Calculations on monoclinic Na2TbTmSe4 (space group P2/m) with r²SCAN+rVV10 shifted to the HSE06 gap (remark: 4f levels left out) yield a theoretical energy difference ΔE (absorption onset minus band gap) of 0.95 eV, an optical absorption edge at 10 μm⁻¹ (direct transitions only) of 3.66 eV, a linear absorption coefficient (direct transitions, 589 nm) of 0.00 per μm and an ideal solar cell efficiency η (thickness L = 0.5 μm, direct absorption) of 1.3 %.
With DFT-HSE06, we obtain for monoclinic Rb2AgAu3I8 (space group C2/c) a theoretical min. direct gap of 1.15 eV, a theoretical E_g^SOC of 1.11 eV and a theoretical direct gap E_g,dir with spin-orbit coupling included of 1.11 eV.
Calculations on monoclinic Rb3HSe2O8 (space group C2/c) with DFT-r2SCAN yield an electron density-of-states effective mass of 0.58 m₀, a conduction band effective density of states N_c at room temperature of 1.1e+19 cm^-3, an energy separation to the next conduction band of 0.91 eV, a hole effective mass of 9.1 m₀, a density-of-states mass m_d* for holes of 9.3 m₀ and a N_v at room temperature of 7.1e+20 cm^-3.
With r²SCAN+U, we obtain for Rb2PuTa2O7 (space group I4/mmm) an electronic DOS at the Fermi energy of 0.34 per eV per atom.